DFT results

According to r2SCAN+U+rVV10, Cr2(CO3)3 (P-3c1) has a density of 3.46 g/cm³.
At the r2SCAN+rVV10 level, SnBe₄S₄ (Pm) shows an energy of formation of -0.9 eV per atom.
According to r2SCAN+rVV10, RhVS4 (Pnma) has a density of 4.70 g/cm³, an energy above competing phases of 60 meV/atom, a cohesive energy of 4.62 eV/atom and a states at Fermi level of 0.11 per eV per atom.
According to r2SCAN+rVV10, MgBaAsF (P6₃mc) has a shear modulus of 32 GPa and a Young's modulus of 80 GPa.
According to diffusion Monte Carlo on cohesion (with LDA's fixed nodes, against r2SCAN), MgLi₆I₈ (Fm3̄m) has a correction by diffusion Monte Carlo to the cohesive energy of 0.10 eV per atom.
According to PET-MAD, harmonic, on a structure that the potential relaxed and DFT didn't, HfIn₂O₅ (Cmcm) has a lowest optical phonon at Γ (negative if imaginary) by a learned potential of 75 cm⁻¹, a highest phonon at Γ without the LO shift by a learned potential of 768 cm⁻¹, a lowest phonon among the waves that double the cell (negative if imaginary) by a learned potential of 36 cm⁻¹, a most imaginary phonon (negative, or 0 if there is none) by a learned potential of 0 cm⁻¹, a top of the phonon spectrum by a learned potential of 787 cm⁻¹ and a mean phonon frequency by a learned potential of 333 cm⁻¹.
At the r2SCAN+rVV10 level, Co2RhBi3 (P63/mcm) shows a net moment of 0.4 μB per atom.
At the DFT (r2SCAN) level, GaPdAg₃O₄ (P4/nmm) shows an energy of formation of -0.6 eV per atom.
At the r2SCAN+rVV10 level, TaCO₄ (P2₁/c) shows an energy of formation of -2.3 eV per atom.
According to DFT (r2SCAN), CuCoVTiCa (Cmcm) has a largest atomic moment of 1.62 μB, a magnetisation of 0.15 T and a size of the spin polarisation at Fermi level of 12 %.
At the DFT (r2SCAN) level, NiSi3 (R-3m) shows an energy of formation of -0.2 eV per atom.
According to DFT (r2SCAN), Sc₂CaSrO₅ (C2/m) has a net moment of 0.0 μB per atom.
At the DFT (r2SCAN) level, PtMn₃S₆ (C2/m) shows an energy of formation of -0.7 eV per atom.
According to DFT (r2SCAN), the GeSe₂S (101) surface (Pna2₁) has a surface energy of 0.3 J/m².
At the DFT (r2SCAN) level, the (101) surface of CsAg (I41md) (another cut) (remark: may be polar) shows a surface energy of 0.1 J/m².
According to r2SCAN+rVV10, Bi₄Al₃In (P4̄3m) has a density of 6.44 g/cm³, a cohesive energy of 2.99 eV/atom and a states at Fermi level of 0.00 per eV per atom.
At the DFT (r2SCAN) level, the Nb₃SiC (150) surface (Cmcm) shows a surface energy of 2.4 J/m².
At the r2SCAN+U level, SnCuO₃ (P6₃/mmc) shows a density of 6.78 g/cm³ and a states at Fermi level of 0.082 per eV per atom.
According to DFT (r2SCAN), CoFeTi₂Si (Imm2) has a largest atomic moment of 1.83 μB, a magnetisation of 0.24 T, a size of the spin polarisation at Fermi level of 18 % and a lead of parallel spins over the best other order of 22 meV per magnetic atom.
At the hybrid DFT (HSE06) level, Mn₄CdSe₅ (Cmcm) shows a calculated least direct gap of 2.40 eV.
According to PBEsol+DMFT at 600 K with a fixed double counting, Mn2AlSn3Si3 (Cmcm) (double counting: fixed, bands: pbesol, kelvin: 600) has a magnetic ions' share of the states at the poorer edge of the gap by DMFT, taken as 0 if there is no gap or a wide band sets it of 0.00 %.
According to DFT (r2SCAN), Be₃B₂O₆ (R3̄c) has a volume of 8 Å³ per atom.
At the DFT (r2SCAN) level, OsYBa₂O₆ (Fm3̄m) shows a volume of 15 Å³ per atom.
At the DFT (r2SCAN) level, the Cs₂Se₂O₇ (111) surface (C2/c) shows a surface energy of 0.2 J/m².